At the GGA-PBEsol level, Ga₃Zr₅ (I4/mcm) shows a minimum optical phonon frequency ω_min at the Γ point (imaginary modes negative) of 84.09 cm⁻¹.
At the GGA-PBEsol level, In₂Ni₆C (Fm3̄m) shows a minimum optical phonon frequency ω_min at the Γ point (imaginary modes negative) of 93.80 cm⁻¹.
At the PET-MAD-S 1.6 (machine-learned potential) level, SrPt2In3 (Cmcm) shows a minimum optical phonon frequency ω_min at the Γ point (imaginary modes negative) of 51.52 cm⁻¹.
At the PET-MAD-S 1.6 (machine-learned potential) level, SnZn₃Ca₄ (R3̄m) shows a minimum optical phonon frequency ω_min at the Γ point (imaginary modes negative) of 66.10 cm⁻¹.